According to r2SCAN+rVV10, the (001) face of pyrite-type FeTe2 (12.4 Å thick film) has an electron affinity χ of 4.5 eV.